Computed values

HISS run on H-containing C_Si complex near the SiO₂/4H-SiC(112̄0) interface, 2.3 Å into the 4H-SiC from interface 1 (remark: one site in one model; its depth differs with its charge; the same calculation in HSE06 missed its lab check) finished: (+1/0) charge transition level above the VBM of 4H-SiC = 1.53 eV